{"compound": "gallium(III) nitride", "system": "complex of Ga-site Ge and a N vacancy, lowest-energy structure taken separately for each charge", "method": "DFT-HSE06", "remark": "the pair may not be bound; its two charges lie on unlike sites or axes; not checked against measurements", "transition level above the valence band top at a hydrostatic volume change of -1.5% (+2/+1) [eV]": 2.166, "transition level above the valence band top at a hydrostatic volume change of +1.5% (+2/+1) [eV]": 2.239, "transition level above the valence band top at -2% biaxial strain in the (001) plane (+2/+1) [eV]": 1.835, "transition level above the valence band top at +2% biaxial strain in the (001) plane (+2/+1) [eV]": 2.398, "transition level above the valence band top at -1% strain under uniaxial stress along [100] in the most favourable orientation (+2/+1) [eV]": 2.110, "transition level above the valence band top at +1% strain under uniaxial stress along [100] in the most favourable orientation (+2/+1) [eV]": 2.232}
{"compound": "cubic scandium(III) oxide", "space_group": "Ia-3, cubic", "system": "O-site N, lowest-energy structure taken separately for each charge", "method": "DFT-HSE06", "remark": "the supercell may bias an open shell's anisotropy; not checked against measurements", "transition level above the valence band top at a hydrostatic volume change of -1.5% (+2/0) [eV]": 1.854, "transition level above the valence band top at a hydrostatic volume change of +1.5% (+2/0) [eV]": 1.909, "transition level above the valence band top at -2% biaxial strain in the (001) plane in the most favourable orientation (+2/0) [eV]": 1.871, "transition level above the valence band top at +2% biaxial strain in the (001) plane in the most favourable orientation (+2/0) [eV]": 1.886, "transition level above the valence band top at -1% strain under uniaxial stress along [110] in the most favourable orientation (+2/0) [eV]": 1.892, "transition level above the valence band top at +1% strain under uniaxial stress along [110] in the most favourable orientation (+2/0) [eV]": 1.882}
{"compound": "3C-silicon carbide", "space_group": "F-43m, cubic", "system": "Si vacancy, lowest-energy structure taken separately for each charge", "method": "DFT-HSE06", "remark": "the spin is unsure; not checked against measurements", "transition level above the valence band top at a hydrostatic volume change of -1.5% (0/-1) [eV]": 1.355, "transition level above the valence band top at a hydrostatic volume change of +1.5% (0/-1) [eV]": 1.406, "transition level above the valence band top at -2% biaxial strain in the (001) plane in the most favourable orientation (0/-1) [eV]": 1.292, "transition level above the valence band top at +2% biaxial strain in the (001) plane in the most favourable orientation (0/-1) [eV]": 1.317, "transition level above the valence band top at -1% strain under uniaxial stress along [110] in the most favourable orientation (0/-1) [eV]": 1.308, "transition level above the valence band top at +1% strain under uniaxial stress along [110] in the most favourable orientation (0/-1) [eV]": 1.365}
{"compound": "alpha-quartz silicon dioxide", "space_group": "P3221, trigonal", "system": "complex of Si-site Mg and an O vacancy, lowest-energy structure taken separately for each charge", "method": "DFT-HSE06", "remark": "the supercell may bias an open shell's anisotropy; its two charges lie on unlike sites or axes; not checked against measurements", "transition level above the valence band top at a hydrostatic volume change of -1.5% (0/-1) [eV]": 4.912, "transition level above the valence band top at -2% biaxial strain in the (001) plane (0/-1) [eV]": 5.007, "transition level above the valence band top at -1% strain under uniaxial stress along [100] in the most favourable orientation (0/-1) [eV]": 4.880}
{"compound": "magnesia", "system": "Mg-site Nb, lowest-energy structure taken separately for each charge", "method": "DFT-HSE06", "remark": "the supercell may bias an open shell's anisotropy; not checked against measurements", "transition level above the valence band top at a hydrostatic volume change of -1.5% (+2/+1) [eV]": 3.618, "transition level above the valence band top at a hydrostatic volume change of +1.5% (+2/+1) [eV]": 3.661, "transition level above the valence band top at -2% biaxial strain in the (001) plane in the most favourable orientation (+2/+1) [eV]": 3.538, "transition level above the valence band top at +2% biaxial strain in the (001) plane in the most favourable orientation (+2/+1) [eV]": 3.685, "transition level above the valence band top at -1% strain under uniaxial stress along [110] in the most favourable orientation (+2/+1) [eV]": 3.592, "transition level above the valence band top at +1% strain under uniaxial stress along [110] in the most favourable orientation (+2/+1) [eV]": 3.608}
{"compound": "m-hafnium dioxide", "system": "Hf-site Au, lowest-energy structure taken separately for each charge", "method": "DFT-HSE06", "remark": "the supercell may bias an open shell's anisotropy; not checked against measurements", "transition level above the valence band top at a hydrostatic volume change of -1.5% (+2/+1) [eV]": 0.262, "transition level above the valence band top at a hydrostatic volume change of +1.5% (+2/+1) [eV]": 0.283, "transition level above the valence band top at -2% biaxial strain in the (001) plane (+2/+1) [eV]": 0.266, "transition level above the valence band top at +2% biaxial strain in the (001) plane (+2/+1) [eV]": 0.327, "transition level above the valence band top at -1% strain under uniaxial stress along [100] (+2/+1) [eV]": 0.301, "transition level above the valence band top at +1% strain under uniaxial stress along [100] (+2/+1) [eV]": 0.220}
{"compound": "aluminum nitride", "system": "complex of N-site O and a N vacancy, lowest-energy structure taken separately for each charge", "method": "DFT-HSE06", "remark": "not checked against measurements", "transition level above the valence band top at a hydrostatic volume change of -1.5% (+1/0) [eV]": 3.919, "transition level above the valence band top at a hydrostatic volume change of +1.5% (+1/0) [eV]": 3.886, "transition level above the valence band top at -2% biaxial strain in the (001) plane (+1/0) [eV]": 4.030, "transition level above the valence band top at -1% strain under uniaxial stress along [100] in the most favourable orientation (+1/0) [eV]": 3.904, "transition level above the valence band top at +1% strain under uniaxial stress along [100] in the most favourable orientation (+1/0) [eV]": 3.839}
{"compound": "gallium(III) phosphide", "system": "native P interstitial, lowest-energy structure taken separately for each charge", "method": "DFT-HSE06", "remark": "not checked against measurements", "transition level above the valence band top at a hydrostatic volume change of -1.5% (0/-1) [eV]": 1.234, "transition level above the valence band top at a hydrostatic volume change of +1.5% (0/-1) [eV]": 1.229, "transition level above the valence band top at -1% strain under uniaxial stress along [110] in the most favourable orientation (0/-1) [eV]": 1.191, "transition level above the valence band top at +1% strain under uniaxial stress along [110] in the most favourable orientation (0/-1) [eV]": 1.207}
{"compound": "silicon", "system": "complex of an interstitial C atom and an interstitial N atom, lowest-energy structure taken separately for each charge", "method": "DFT-HSE06", "transition level above the valence band top at a hydrostatic volume change of -1.5% (0/-1) [eV]": 0.823, "transition level above the valence band top at a hydrostatic volume change of +1.5% (0/-1) [eV]": 0.847, "transition level above the valence band top at -2% biaxial strain in the (001) plane in the most favourable orientation (0/-1) [eV]": 0.664, "transition level above the valence band top at +2% biaxial strain in the (001) plane in the most favourable orientation (0/-1) [eV]": 0.655, "transition level above the valence band top at -1% strain under uniaxial stress along [110] in the most favourable orientation (0/-1) [eV]": 0.749, "transition level above the valence band top at +1% strain under uniaxial stress along [110] in the most favourable orientation (0/-1) [eV]": 0.792}
{"compound": "beta-gallia", "space_group": "C2/m, monoclinic", "system": "Ga-site Nb, lowest-energy structure taken separately for each charge", "method": "DFT-HSE06", "remark": "the supercell may bias an open shell's anisotropy; not checked against measurements", "transition level above the valence band top at a hydrostatic volume change of -1.5% (+2/+1) [eV]": 3.063, "transition level above the valence band top at a hydrostatic volume change of +1.5% (+2/+1) [eV]": 3.055, "transition level above the valence band top at -2% biaxial strain in the (001) plane (+2/+1) [eV]": 3.122, "transition level above the valence band top at +2% biaxial strain in the (001) plane (+2/+1) [eV]": 2.894, "transition level above the valence band top at -1% strain under uniaxial stress along [100] (+2/+1) [eV]": 3.067, "transition level above the valence band top at +1% strain under uniaxial stress along [100] (+2/+1) [eV]": 3.048}
{"compound": "gallium(III) arsenide", "system": "Ga-site P, lowest-energy structure taken separately for each charge", "method": "DFT-HSE06", "remark": "the same atoms are lower as another defect", "transition level above the valence band top at a hydrostatic volume change of -1.5% (+1/0) [eV]": 0.884, "transition level above the valence band top at a hydrostatic volume change of +1.5% (+1/0) [eV]": 0.931, "transition level above the valence band top at -2% biaxial strain in the (001) plane in the most favourable orientation (+1/0) [eV]": 0.790, "transition level above the valence band top at +2% biaxial strain in the (001) plane in the most favourable orientation (+1/0) [eV]": 0.805, "transition level above the valence band top at -1% strain under uniaxial stress along [110] in the most favourable orientation (+1/0) [eV]": 0.822, "transition level above the valence band top at +1% strain under uniaxial stress along [110] in the most favourable orientation (+1/0) [eV]": 0.867}
{"compound": "IGZO", "space_group": "P2/m, monoclinic", "system": "Ga vacancy, ordered cations, ground-state configuration in each charge state", "method": "DFT-HSE06", "remark": "a doubtful state; the supercell may bias an open shell's anisotropy; not checked against measurements", "transition level above the valence band top at a hydrostatic volume change of -1.5% (0/-3) [eV]": 1.671, "transition level above the valence band top at a hydrostatic volume change of +1.5% (0/-3) [eV]": 1.683, "transition level above the valence band top at -2% biaxial strain in the (001) plane (0/-3) [eV]": 1.755, "transition level above the valence band top at +2% biaxial strain in the (001) plane (0/-3) [eV]": 1.603, "transition level above the valence band top at -1% strain under uniaxial stress along [100] (0/-3) [eV]": 1.676, "transition level above the valence band top at +1% strain under uniaxial stress along [100] (0/-3) [eV]": 1.678}